First-principles data

formula & space group & case & functional & remark & result & expt. \\
\hline
clean Ru(0001) & - & ordered monolayer of the carboxylic acid C7H5F9O2 (R-COOH → RCOO* + ½ H2, R = 1H,1H,2H,2H-perfluorohexyl), surface density 3.17 molecules per nm², 2 in each cell & BEEF-vdW on rev-vdW-DF2 geometries & not checked against measurements & reaction energy per molecule (from the uncoated surface and the gas, negative if favourable) -1.46 eV; work function of the uncoated surface 5.23 eV & - \\
Mo(CH2CHCH2)4 adsorbed on Mo(110) precovered with 9.1 O per nm² & - & 1.75 nm² cell & rev-vdW-DF2 & this method missed its lab check on clean surfaces; it binds differently on the clean surface & change in adsorption energy from the clean surface (positive if weaker) 1.03 eV & - \\
amorphous oxide with a metal composition of In:Ga:Zn = 1:3:6 & - & Ga atom (bonded to 4 O; 3.61 Å from the defect) at interstitial H (charge +1; as a hydroxyl; nearest metals Ga at 2.5 Å, Zn at 2.6 Å, In at 3.0 Å, Zn at 3.0 Å and Zn at 3.1 Å) & r²SCAN & such values missed their lab check; a learned potential made the glass & quadrupole coupling C_Q of ⁷¹Ga 17.8 MHz; field-gradient asymmetry η 0.70 & - \\
hydroxylated wurtzite ZnO(0001), with 5.6 bridging OH per nm² & - & ordered monolayer of the aminosilane C10H17NSi (O-H* + R-SiMe2(NMe2) → O-SiMe2R* + HNMe2, R = phenyl), surface density 2.22 molecules per nm², 2 in each cell & rev-vdW-DF2 & this kind of calculation missed its lab check; the polar slab has an unscreened field; such tilts were far too large & mean tilt of the tails from the surface normal 50.5 degrees & - \\
MoP & P-6m2, #187 & Ni dopant on a Mo site (NiMo) & RPBE on r²SCAN geometries & not checked against measurements & solution energy (against bulk Ni and bulk Mo) 1.47 eV & - \\
WNi4 & I4/m & - & r²SCAN & - & lattice constant a 5.6816 Å; lattice constant c 3.5169 Å & a = 5.73, c = 3.553 Å (tetragonal b.c., ordered, X-ray diffraction) \\
cubic Y2O3 & - & Cu dopant on an Y site (CuY), 6-coordinate Y site, mean Y–O bond length 2.28 Å, spin-only moments 1 μB (charge -1) and 0 μB (charge -2) & HSE & it has rearranged away from the named sites & transition level above valence band (-1/-2) 3.48 eV; transition level below conduction band (-1/-2) 2.17 eV & - \\
H–Si(100)(2×1) with one Si–H bond per dimer atom & - & O atom (in C5H7NiO2; bonded to C and Ni; one of 2 alike) of the adsorbed product of the step Si-H* + Ni(acac)2 → Si-Ni(acac)* + Hacac, surface concentration Γ = 0.85 nm⁻² & r²SCAN on r²SCAN+rVV10 geometries & the product may have lower forms & Bader charge of O (ground state) -1.19 e; Bader charge of O (with the core hole, counting its charge) -0.74 e; adsorbate's gain of Bader electrons with the core hole (which overstates the charge transfer) 0.39; range of the initial-state O 1s shifts over the like atoms (highest less lowest) 0.13 eV & - \\
amorphous oxide with a metal composition of In:Ga:Zn = 4:1:1 & - & O atom (bonded to 2 In and 1 Ga; to 3 In and 1 Ga without the defect; 2.47 Å from the defect) at an O vacancy holding one H (charge -1; as H on metal; the missing O was bonded to 1 In and 2 Ga; nearest metals Ga at 1.6 Å, In at 1.7 Å, Ga at 2.1 Å, In at 3.5 Å and In at 3.6 Å) & r²SCAN & such values missed their lab check; a learned potential made the glass; it may ionize in a larger cell; metals trap two of the electrons, and in HSE06 such forms are almost never as stable as charge +1 & quadrupole coupling C_Q of ¹⁷O 3.76 MHz; field-gradient asymmetry η 0.51 & - \\
CH3CH(CH3)N surface species on a NiAl(100) slab with aluminum termination & - & - & r²SCAN+rVV10//rev-vdW-DF2 & the same calculation in rev-vdW-DF2 missed its lab check & formation energy (against CH4(g), NH3(g) and H2(g)) 1.22 eV & - \\
the reaction RhCl(CO)2* → RhCl(CO)* + CO* on Rh(211) precovered with 10.3 B per nm² & - & 1.07 nm² cell & RPBE//rev-vdW-DF2 & - & energy of the transition state relative to the gas-phase reactant -2.31 eV; energy of the transition state less that on the clean surface, both relative to the gas 0.31 eV & - \\
amorphous ternary oxide containing gallium and zinc in a mole ratio of 1 to 5 & - & O atom (bonded to 1 Ga and 2 Zn; 3.60 Å from the defect) at an O vacancy holding two H (charge +2; as one H on metal and a hydroxyl; the missing O was bonded to 1 Ga and 3 Zn; nearest metals Ga at 1.7 Å, Zn at 2.1 Å, Zn at 2.1 Å, Zn at 2.3 Å and Zn at 3.4 Å) & HSE06 on r²SCAN geometries & such values missed their lab check; a learned potential made the glass & quadrupole coupling C_Q of ¹⁷O 5.16 MHz & - \\
amorphous Zn2SiO4 network & - & reaction Si-O + CH3OH → Si-OCH3 + H-O of one molecule with one Si-O bond, averaged over 3 representative bonds & r²SCAN+rVV10 & this method missed its lab check on reaction energies; a learned potential made the glass; the search is unsure in glasses with a metal; at some sites the attacked bond doesn't fully break; at some sites it includes a lasting rearrangement of the glass & reaction energy (from the free gas and the empty glass, negative if favourable) 1.85 eV & - \\
amorphous ternary oxide containing indium and zinc in a mole ratio of 1 to 5 & - & O atom (bonded to 4 Zn; 2.86 Å from the defect) at an O vacancy holding one H (charge +1; as H on metal; the missing O was bonded to 4 Zn; nearest metals Zn at 1.9 Å, Zn at 2.0 Å, Zn at 2.0 Å, Zn at 2.6 Å and In at 3.0 Å) & LAK on r²SCAN geometries & such values missed their lab check; a learned potential made the glass & quadrupole coupling C_Q of ¹⁷O 3.81 MHz & - \\
cleavage of the Si-N bond in Si(NH2)3-NHSiH3 (Si3N4 cluster model) by aqueous HF in the presence of H3PO4 & - & associative route in 1 M pre-associated etchant with 3 extra explicit solvent waters & r²SCAN-D4/SMD//B3LYP-D4 & this method missed its lab check; probably overstates the barrier, as another protonated group would leave first; a deeper minimum may come first, from which it would be higher; ωB97M-V's Si-N barriers are far below those from measured etch rates & Gibbs energy barrier at 25 °C (largest rise from the reactants or any minimum reached first) 43.1 kJ/mol; log10 of the Eyring rate per bond in s⁻¹ (25 °C, 1 mol/L of preassociated etchant) 5.2 & - \\
diffusion of the N vacancy along the Σ7 (321)[-111] symmetric tilt grain boundary in rock-salt TiN & - & - & GGA-PBEsol & not checked against measurements & segregation energy from the same defect in bulk TiN (negative if bound) -0.46 eV & - \\